DFT (r2SCAN) run on orthorhombic RhGa3 (space group No. 63) finished: highest phonon energy = 29 meV